- Co2TlSe2 (I4/mmm), (101) surface, 10.9 Å film: DFT (LDA) magnetic moment per atom 0.0 Bohr magnetons per atom
- ScHfPt6 (P4/mmm): DFT-r2SCAN mean atomic volume 16 Å³ per atom
- Ba3SrNb2O9 (P-3m1), As incorporated on the Nb sublattice, site fraction 1/4: DFT-r2SCAN calculated widest gap in the density of states around E_F 3.386 eV, calculated HOMO-LUMO energy gap ΔE_HL 3.386 eV
- YC3O6H3 (R3m), neutral vacant H site, 26-atom supercell, referenced to the pure elements: DFT-r2SCAN E_form 2.0 eV
- CrMnSe4 (P2/m): MACE-MPA-0 (machine-learned potential) (remark: doubtful: it includes the strain energy of another functional's geometry) heat of formation -0.5 eV/atom
- Rb4AlIn3Bi4H4 (P3m1): DFT-HSE06 density 5.247 g/cc, mean NN distance 2.310 Å, lattice parameter a 9.348 Å, c-axis length 6.496 Å, average distance between each In atom and its closest neighbour 1.833 Å, average distance between each Al atom and its closest neighbour 1.650 Å
- La2ZnPtO6 (R-3), (11-20) surface, 11.4 Å film: DFT-PBEsol ionization energy 5.5 eV
- FeRhAl2 (P4/mmm): DFT-PBEsol mean atomic volume 12 Å³ per atom
- lanthanum dititanate (C2/m), (110) surface, 5.8 Å slab: DFT-HSE06 surface energy σ 0.8 J m-2
- Sc2ZrAl5 (I4/mmm): DFT-PBEsol compression modulus 94 GPa
- LaIrPdSb2 (Cmme), P incorporated on the Sb sublattice (4-fold site), site fraction 1/12: DFT-r2SCAN energy of substitution -0.6 eV
- Co2CuAl3 (P4/mmm), (101) surface, 5.4 Å slab: DFT-PBEsol E_vac − E_F 4.3 eV
- Mg2Ag3In (Cmmm), neutral C interstitial, 36-atom cell, from the pure elements: DFT-r2SCAN E_form 3.4 eV
- CrFeCo4 (P-1): MEAM (force field) v_t (polycrystal) 2.848 km s⁻¹, Θ_D (elastic) 425.5 K
- WPt3Ni (C2/c), (010) surface, 13.7 Å slab: DFT-HSE06 (remark: doubtful: it includes the strain energy of another functional's geometry) surface energy σ 2.4 J m-2
- Sr6Co2C6P5N (Pm): r2SCAN50 excess enthalpy over a mechanical mixture of P63/m Sr3CoC3N3 and P63/m Sr3CoC3P3 2.796 meV atom⁻¹
- Sr2Pt4AlGe3 (P-4m2), neutral vacant Pt site (site 1 of 3), 30 atoms per supercell: r2SCAN+D3(BJ)+SOC DOS within ~0.4 eV of E_F 0.470 states/eV per atom
- HfPt4In (P21/m), Co incorporated on the Pt sublattice (next to 3 Hf, 1 In and 8 Pt), site fraction 1/16: HISS DOS within ~0.4 eV of E_F 0.211 states/eV per atom, spin polarization near the Fermi level -2.31 %, total magnetic moment per cell 2.013 μ_B, maximum site-projected spin moment 2.037 μ_B
- BaMoFeP2 (I-4m2): SevenNet-l3i5 (machine-learned potential) (remark: without LO-TO splitting) ω_max(Γ) 398 cm-1
- Rh5NiS8 (I-4m2): DFT-PBEsol DOS within ~0.4 eV of E_F 0.540 states/eV per atom
- CaOF (C2/m), Cl incorporated on the O sublattice, site fraction 1/8: DFT-HSE06 energy of substitution 1.7 eV
- ZrRh5Al4, (101) surface slab, ~9 Å thick, indexed on the ordered crystal's axes, outermost Al replaced by In: optPBE-vdW DOS within ~0.2 eV of E_F 0.492 states/eV per atom
- Sr2Ca3IrPd (P-1): DFT-PBEsol mean atomic volume 30 Å³ per atom
- TiAu2Al (Fm-3m): DFT (LDA) DOS within ~0.2 eV of E_F 0.600 states/eV per atom, average v_F 4.063 10⁵ m/s
- In2SbBi (P-4m2), neutral Bi-on-Sb antisite, 32-atom cell: DFT-r2SCAN average outward movement of the atoms coordinating the defect site 0.058 Å, maximum host-atom displacement 0.058 Å
- MoRu4Co3 (Cmm2), neutral vacant Co site (site 2 of 2), 32 atoms per supercell: DFT-PBEsol DOS within ~0.4 eV of E_F 1.199 states/eV per atom, spin polarization near the Fermi level 0.21 %, total magnetic moment per cell 2.703 μ_B, maximum site-projected spin moment 0.657 μ_B
- K3BiO4 (P-1), (110) surface, 7.6 Å slab: HISS+SOC calculated band-gap energy 3.5 eV
- CaLaCuSSe2 (Cmcm), neutral vacant La site, 36-atom supercell, referenced to the pure elements: r2SCAN+rVV10+SOC (remark: doubtful: it includes the strain energy of another functional's geometry) E_form 8.0 eV
- KOsOBr4, Ba substituting for K in a sheet, 1 in 4: r2SCAN+rVV10 (remark: doubtful: the cells may be in different spin or electronic states, so their differences needn't come from the stated change) total magnetic moment per cell 1.613 μ_B
- PtGeS (Pca21), (100) surface, 11.7 Å slab: DFT-r2SCAN ionization energy 5.1 eV
- Si6C5Ge (Pm), N incorporated on the C sublattice (site 3 of 5), site fraction 1/10: DFT-PBEsol DOS within ~0.4 eV of E_F 0.126 states/eV per atom
- SnGe5 (Pmm2), neutral Ge on the Sn site, in the tin-rich limit, using a cell of 24 atoms: vdW-DF3-opt1 (remark: doubtful: it includes the strain energy of another functional's geometry) E_form -0.2 eV